DFT results

compound, symmetry, theory, result
NdAuGe (neodymium gold germanide), "P6_3mc, hexagonal", r2SCAN meta-GGA, Nd root mean square displacement (1D RMSD) at 298 K 0.091 Å; Au root mean square displacement (1D RMSD) at 298 K 0.097 Å; Ge root mean square displacement (1D RMSD) at 298 K 0.094 Å
Ca2NAt, "R-3m, rhombohedral", r2SCAN meta-GGA, Ca root mean square displacement (1D RMSD) at 298 K 0.095 Å; N root mean square displacement (1D RMSD) at 298 K 0.097 Å; At root mean square displacement (1D RMSD) at 298 K 0.101 Å
marcasite-type osmium diphosphide, -, r2SCAN meta-GGA, Os root mean square displacement (1D RMSD) at 298 K 0.043 Å; P root mean square displacement (1D RMSD) at 298 K 0.054 Å
MgFeCrO4 (magnesium iron chromium oxide), "Imma, orthorhombic", r2SCAN+U, Mg root mean square displacement (1D RMSD) at 298 K 0.070 Å; Fe root mean square displacement (1D RMSD) at 298 K 0.066 Å; Cr root mean square displacement (1D RMSD) at 298 K 0.058 Å; O root mean square displacement (1D RMSD) at 298 K 0.069 Å
BaAg2O4 (barium silver oxide), "I4_1/a, tetragonal", r2SCAN meta-GGA, Ag root mean square displacement (1D RMSD) at 298 K 0.077 Å; Ba root mean square displacement (1D RMSD) at 298 K 0.091 Å; O root mean square displacement (1D RMSD) at 298 K 0.097 Å
HfCuSi2, P4/nmm, r2SCAN meta-GGA, Hf root mean square displacement (1D RMSD) at 298 K 0.058 Å; Cu root mean square displacement (1D RMSD) at 298 K 0.074 Å; Si root mean square displacement (1D RMSD) at 298 K 0.071 Å
anti-post-perovskite V3PN, -, r2SCAN meta-GGA, V root mean square displacement (1D RMSD) at 298 K 0.066 Å; P root mean square displacement (1D RMSD) at 298 K 0.063 Å; N root mean square displacement (1D RMSD) at 298 K 0.064 Å
BaAl2Se4 (barium aluminum selenide), "Cccm, orthorhombic", r2SCAN+rVV10, Ba root mean square displacement (1D RMSD) at 298 K 0.120 Å; Al root mean square displacement (1D RMSD) at 298 K 0.107 Å; Se root mean square displacement (1D RMSD) at 298 K 0.110 Å
Ba4P2S, "Fd-3m, cubic", r2SCAN+rVV10, Ba root mean square displacement (1D RMSD) at 298 K 0.146 Å; P root mean square displacement (1D RMSD) at 298 K 0.155 Å; S root mean square displacement (1D RMSD) at 298 K 0.156 Å
Ag3NbTe4 (silver niobium telluride), "P-43m, cubic", r2SCAN+rVV10, Ag root mean square displacement (1D RMSD) at 298 K 0.162 Å; Nb root mean square displacement (1D RMSD) at 298 K 0.110 Å; Te root mean square displacement (1D RMSD) at 298 K 0.140 Å
GdScSi (gadolinium scandium silicide), "I4/mmm, tetragonal", r2SCAN meta-GGA, Gd root mean square displacement (1D RMSD) at 298 K 0.080 Å; Sc root mean square displacement (1D RMSD) at 298 K 0.089 Å; Si root mean square displacement (1D RMSD) at 298 K 0.082 Å
Zr3ON, "R-3, rhombohedral", r2SCAN meta-GGA, Zr root mean square displacement (1D RMSD) at 298 K 0.056 Å; O root mean square displacement (1D RMSD) at 298 K 0.070 Å; N root mean square displacement (1D RMSD) at 298 K 0.064 Å
La2CuRhO6 (lanthanum copper rhodium oxide), "R-3, rhombohedral", r2SCAN meta-GGA, La root mean square displacement (1D RMSD) at 298 K 0.079 Å; Cu root mean square displacement (1D RMSD) at 298 K 0.065 Å; Rh root mean square displacement (1D RMSD) at 298 K 0.060 Å; O root mean square displacement (1D RMSD) at 298 K 0.100 Å
γ-eucryptite (LiAlSiO4), Pc, r2SCAN meta-GGA, Li root mean square displacement (1D RMSD) at 298 K 0.116 Å; Al root mean square displacement (1D RMSD) at 298 K 0.074 Å; Si root mean square displacement (1D RMSD) at 298 K 0.071 Å; O root mean square displacement (1D RMSD) at 298 K 0.091 Å
FeC6H2O4N2·2H2O, P-1, r2SCAN+rVV10, Fe root mean square displacement (1D RMSD) at 298 K 0.123 Å; C root mean square displacement (1D RMSD) at 298 K 0.118 Å; O root mean square displacement (1D RMSD) at 298 K 0.144 Å; N root mean square displacement (1D RMSD) at 298 K 0.118 Å; H root mean square displacement (1D RMSD) at 298 K 0.182 Å
rhodium orthophosphate, "Imma, orthorhombic", r2SCAN meta-GGA, Rh root mean square displacement (1D RMSD) at 298 K 0.054 Å; P root mean square displacement (1D RMSD) at 298 K 0.060 Å; O root mean square displacement (1D RMSD) at 298 K 0.078 Å
Sr3MnAs3 (strontium manganese arsenide), "Pnma, orthorhombic", r2SCAN+rVV10, Sr root mean square displacement (1D RMSD) at 298 K 0.107 Å; Mn root mean square displacement (1D RMSD) at 298 K 0.100 Å; As root mean square displacement (1D RMSD) at 298 K 0.104 Å
SrZrTeO6, "P312, trigonal", r2SCAN meta-GGA, Sr root mean square displacement (1D RMSD) at 298 K 0.092 Å; Zr root mean square displacement (1D RMSD) at 298 K 0.081 Å; Te root mean square displacement (1D RMSD) at 298 K 0.070 Å; O root mean square displacement (1D RMSD) at 298 K 0.094 Å
RbBrO4, Pnma, r2SCAN meta-GGA, Rb root mean square displacement (1D RMSD) at 298 K 0.178 Å; Br root mean square displacement (1D RMSD) at 298 K 0.159 Å; O root mean square displacement (1D RMSD) at 298 K 0.220 Å
intermetallic YNiIn2, "Cmcm, orthorhombic", r2SCAN meta-GGA, Y root mean square displacement (1D RMSD) at 298 K 0.088 Å; Ni root mean square displacement (1D RMSD) at 298 K 0.090 Å; In root mean square displacement (1D RMSD) at 298 K 0.085 Å
Ba2Cu7(AsO4)6, "P-1, triclinic", r2SCAN meta-GGA, Ba root mean square displacement (1D RMSD) at 298 K 0.092 Å; Cu root mean square displacement (1D RMSD) at 298 K 0.095 Å; As root mean square displacement (1D RMSD) at 298 K 0.074 Å; O root mean square displacement (1D RMSD) at 298 K 0.100 Å
AlPoBr, "P2_1/c, monoclinic", r2SCAN+rVV10, Al root mean square displacement (1D RMSD) at 298 K 0.141 Å; Po root mean square displacement (1D RMSD) at 298 K 0.138 Å; Br root mean square displacement (1D RMSD) at 298 K 0.180 Å
Y2CF2, "P-3m1, trigonal", r2SCAN meta-GGA, Y root mean square displacement (1D RMSD) at 298 K 0.066 Å; C root mean square displacement (1D RMSD) at 298 K 0.075 Å; F root mean square displacement (1D RMSD) at 298 K 0.088 Å
intermetallic MgAg2In, "Fm-3m, cubic", r2SCAN meta-GGA, Mg root mean square displacement (1D RMSD) at 298 K 0.133 Å; Ag root mean square displacement (1D RMSD) at 298 K 0.151 Å; In root mean square displacement (1D RMSD) at 298 K 0.129 Å